crystal  case  theory  remark  average length of the stretching bonds [Å]
amorphous SiO2 with 4.1 OH/nm²  band of the Si-O stretch of OH bonded to Si (the lower in wavenumber of 2 such; 2 modes per cell) at the reacting site after the step O-H* + SiMe3(OEt) → O-SiMe2(OEt)* + CH4, 1.5 nm² cell  GGA-PBEsol  one small patch, and a learned potential made the glass; the product may have lower forms  1.632
Si(100)-(2×1), with one H on each dimer atom  band of the C-C stretch of CH3 bonded to C (mixed with the rock of CH3 bonded to C; bend of CH bonded to two C and Ru; the lower in wavenumber of 2 such; one mode per cell) at the reacting site after the step Si-H* + Ru(EtCp)(dmpd) → Si-Ru(EtCp)* + Hdmpd (dmpd = 2,4-dimethylpentadienyl), 1.2 nm² cell  GGA-PBEsol  the product may have lower forms  1.519